Calculated properties

(10-13)-oriented LiPd2Ga surface (space group P6_3/mmc)
functional: r²SCAN
surface energy: 1.04 J m-2

zinc diarsenide (space group P4_12_12), temperature: 600, bands: hse06, carriers: electrons, doping: 19
functional: strained cells' stresses (r²SCAN+rVV10)
longitudinal (P-wave) modulus fed into AMSET: 112 GPa

moncheite (platinum ditelluride)
functional: the Boltzmann equation for a metal (on r²SCAN's electron-phonon coupling, with PBEsol's spin-orbit correction)
electronic mean free path ℓ at room temperature from r²SCAN, with any spin–orbit coupling correction included: 7.5 nm
r2SCAN electron-phonon resistivity at room temperature, SOC-corrected where applicable: 38.22 μΩ-cm
electrical resistivity of a square nanowire 8 nm wide at room temperature (r2SCAN, with any SOC correction): 67.3 μΩ-cm
Drude relaxation time at room temperature (r2SCAN, with any spin-orbit correction): 11.2 fs
resistivity anisotropy ρ_max/ρ_min: 1.00
electron-phonon resistivity at room temperature along the direction of highest conductivity: 38.10 μΩ-cm

TlYS4 (space group I4/mcm)
functional: r²SCAN+rVV10
magnetization M: 0.00 μB/atom

BaLaThCuAu2Bi4 (space group Cc)
functional: HSE
calculated energy gap: 0.47 eV

MgBeS2 (space group Pna2_1)
functional: r²SCAN+rVV10
mass per unit volume: 2.24 g/cc
formation energy ΔE_cp relative to the most competing phases: 68 meV per atom
atomization energy per atom: 4.36 eV atom⁻¹

NaTiO2 (space group Pmmn)
functional: r²SCAN
maximum on-site magnetic moment: 0.57 μ_B
magnetization: 0.00 T
magnitude of the spin polarization at the Fermi level: 0.00 %
lowest energy among non-FM spin configurations, referenced to FM: -49.9 meV per magnetic atom

Zr10Co5Ir4CuSn2Bi8 (space group P-4), temperature: 900, bands: hse06, carriers: electrons, doping: 19
functional: perturbation theory (r²SCAN)
high-frequency dielectric constant ε_∞ used in the AMSET calculation: 19.0

KUS3 (space group P6_3/mmc)
functional: r²SCAN
G: 12 GPa
Young's modulus (Y): 31 GPa

NH4K6Na4Tl4Be6AlF30 (space group Cm)
functional: r²SCAN+rVV10
mass per unit volume: 4.13 g/cc
formation energy ΔE_cp relative to the most competing phases: 7 meV per atom
atomization energy per atom: 4.50 eV atom⁻¹

Pb2CdMn2Se3Br4 (space group C2/m)
functional: HSEsol
maximum on-site magnetic moment: 4.43 μ_B
magnetization: 0.00 T
lowest energy among non-FM spin configurations, referenced to FM: -27 meV per magnetic atom

C12H14BN (space group P1)
functional: r²SCAN+D4
volume per atom: 9.3 A^3/atom